Formula & Space group & System & Theory & Remark & Result \\
\hline
niobium rhodium phosphide (NbRhP) & Pnma & neutral P monovacancy, 24-atom supercell, elemental reference states & MACE-MPA-0 (machine-learned potential) & - & E$_f$ 2.93 eV \\
ScIrGa2 & Cmcm & (110) surface, 11.5 Å film & PBEsol & - & WF 3.59 eV \\
A15 V$_3$Ge & Pm$\bar{3}$n & Cd substitutional on Ge, on 1 of 8 sublattice sites & PBEsol & - & near-Fermi-level density of states (DOS, window half-width ≈ 0.4 eV) 1.229 states/eV per atom \\
FeRhCo2N & P2/m & O substituting for N, 1 in 6 & PBEsol+DMFT & - & largest long-lived d-shell local moment in the paramagnetic state 2.583 μ_B; instantaneous d-shell moment (maximum over sites) 2.828 μ_B \\
Sc-Au-Ga compound Sc$_2$AuGa$_3$ & P3m1 & - & PET-OMAD-S (machine-learned potential) & - & bulk modulus 93 GPa \\
scandium vanadium iridium boride (Sc$_2$VIr$_5$B$_2$) & P4/mbm & Mn substitutional on Ir (4-fold site), on 1 of 20 sublattice sites & r2SCAN & - & near-Fermi-level density of states (DOS, window half-width ≈ 0.4 eV) 0.319 states/eV per atom; spin polarisation near the Fermi level 52.82 %; largest local magnetic moment (spin contribution) 1.126 μ_B \\
potassium sodium tin chloride (KNaSn$_2$Cl$_6$) & R3 & neutral antisite Na on the Sn sublattice (6-fold site), 30-atom supercell, elemental reference states & PBEsol+D3 & doubtful: it includes the strain energy of another functional's geometry & E$_f$ -1.13 eV \\
TaSn2PtSe8 & Pm & neutral Se vacancy (site 2 of 8), 36-atom cell & v2-sregTM & doubtful: the average over energy may be far from the value at the Fermi level itself, and can even change the other way & near-Fermi-level density of states (DOS, window half-width ≈ 0.4 eV) 0.257 states/eV per atom \\